Computed values

gaseous Nb(SiMe3)Cl4
functional: PBE0-D3(BJ)
Nb-Si bond length (central atom to ligand): 2.685 angstrom
minimum Nb-Cl distance from the central atom to a ligand: 2.266 angstrom
longest Nb–Cl distance from central atom to ligand: 2.308 angstrom
intrinsic atomic orbital partial charge on the central niobium: 1.08 e
Bader partial charge on the Nb centre: 1.93 e

gas-phase formation of Nb(SiHCl2)Cl4 and HCl from NbCl5 and SiH2Cl2 by silylation
functional: ωB97X-D3(BJ)
interatomic distance R(Nb-Si) of the newly created bond in the first product: 2.55 angstrom
Mayer's bond order for the new niobium-silicon bond in the first-listed product: 0.91
first product's Hirshfeld charge on niobium: 0.60 e
length of the new hydrogen–chlorine bond in the second reaction product: 1.28 angstrom
MBO of the newly formed H–Cl bond in product 2: 0.99